Simulation summary

A Ga atom (neighbours O at 1.85, 1.86, 2.02 and 2.09 Å; H at 1.72 Å; nearest metal Zn at 2.91 Å; 1.72 Å from the defect) at interstitial H (charge -1; as H on metal; nearest metals Ga at 1.7 Å, Zn at 1.7 Å, Zn at 3.4 Å, In at 3.6 Å and Zn at 3.6 Å) in amorphous InGaZnO4 of low density (4.75 g/cm³) was studied in HSE06 ΔSCF on r2SCAN geometries (remark: not checked against measurements; a learned potential made the glass; usually not the lowest form at this charge; without the cell's charged background, about 0.2 eV higher per unit of positive charge), where its Ga 2p binding energy relative to the average for gallium in the defect-free film equals -0.53 eV.